With r2SCAN+rVV10, we obtain for Mg$_3$ZnTeSe$_3$ (P3m1) a formation energy from the elements of -1.21 eV/atom. Calculations on Sb4Si3O12 (I-43d) with r2SCAN meta-GGA yield a formation energy from the elements of -2.16 eV/atom. With r2SCAN meta-GGA, we obtain for scandium hafnium nitride (ScHf$_8$N$_{11}$) (Cm) a formation energy from the elements of -1.89 eV/atom. Calculations on Zn$_3$GaS$_4$Br (I-4) with r2SCAN+rVV10 yield a formation energy from the elements of -0.93 eV/atom. Calculations on KTa$_2$Mo$_2$Si$_8$N$_{16}$ (Amm2) with r2SCAN meta-GGA yield a formation energy from the elements of -1.18 eV/atom. With rev-vdW-DF2, we obtain for calcium zinc lead arsenide (CaZnPbAs$_2$) (P-3m1) a formation energy from the elements of -0.61 eV/atom. With r2SCAN meta-GGA, we obtain for tin oxide (SnO$_2$) (Pbcn) a formation energy from the elements of -1.86 eV/atom. Measurements on SnO2 (tetragonal, P42/mnm) find a formation enthalpy of -580.7 kJ/mol (298 K). With r2SCANh, we obtain for CuMg$_{31}$Ti$_7$NbN$_{32}$ (P1) a formation energy from the elements of -1.14 eV/atom. Calculations on NaAlO2 (I-42d) with r2SCAN meta-GGA yield a formation energy from the elements of -2.82 eV/atom. As measured, NaAlO2 (Pna21) has a formation enthalpy of -273 kcal/mol (298 K). Calculations on B$_2$AsP (I-42d) with r2SCAN+rVV10 yield a formation energy from the elements of -0.30 eV/atom. With r2SCAN meta-GGA, we obtain for Zr$_2$Pb intermetallic (P6$_3$/mmc) a formation energy from the elements of -0.30 eV/atom. Calculations on K2SnO3 (Pnma) with r2SCAN meta-GGA yield a formation energy from the elements of -1.78 eV/atom. With r2SCAN meta-GGA, we obtain for K$_{11}$La$_{13}$N$_2$S$_{23}$ (Pm) a formation energy from the elements of -2.12 eV/atom. With r2SCAN+rVV10, we obtain for LiTa4Se8 (C2/m) a formation energy from the elements of -1.03 eV/atom. Calculations on Ti$_2$CBi (Pmmn) (treated as non-magnetic) with r2SCAN+rVV10 yield a formation energy from the elements of -0.69 eV/atom. With HSE06+D3, we obtain for Mo17 Re1 S36 (P-6m2) a formation energy from the elements of -0.93 eV/atom.